Computed values

orthorhombic Au<sub>4</sub>Sr<sub>3</sub>Ge<sub>4</sub> [Immm, #71] | DFT-r2SCAN | average Bader charge of Sr 1.45 e | average Bader charge of Au -0.98 e | average Bader charge of Ge -0.11 e
trigonal NiCeRbF<sub>6</sub> [P-31c, #163] | r2SCAN+U | average Bader charge of Rb 0.93 e | average Bader charge of Ce 2.32 e | average Bader charge of Ni 1.48 e | average Bader charge of F -0.79 e
orthorhombic In<sub>2</sub>IrSc<sub>3</sub> [Cmmm, #65] | DFT-r2SCAN | average Bader charge of Sc 1.48 e | average Bader charge of Ir -2.39 e | average Bader charge of In -1.02 e
tetragonal VHfGe [P4/nmm, #129] | DFT-r2SCAN | average Bader charge of Hf 1.30 e | average Bader charge of V 0.55 e | average Bader charge of Ge -1.85 e
Hf2TiNiIr2Al3 [Amm2] | DFT-r2SCAN | average Bader charge of Hf 1.63 e | average Bader charge of Ti 1.48 e | average Bader charge of Ni -3.06 e | average Bader charge of Ir -2.98 e | average Bader charge of Al 1.42 e
monoclinic Rh<sub>2</sub>NiB<sub>2</sub> [C2/c, #15] | DFT-r2SCAN | average Bader charge of Ni 0.09 e | average Bader charge of Rh -0.05 e | average Bader charge of B 0.00 e
Rb$_4$KPd$_3$F$_{12}$ [#229] | DFT-r2SCAN | average Bader charge of Rb 0.92 e | average Bader charge of K 0.88 e | average Bader charge of Pd 1.35 e | average Bader charge of F -0.72 e
monoclinic Pd<sub>2</sub>CuK<sub>3</sub>F<sub>9</sub> [C2/m, #12] | r2SCAN+U | average Bader charge of K 0.91 e | average Bader charge of Cu 1.43 e | average Bader charge of Pd 1.29 e | average Bader charge of F -0.75 e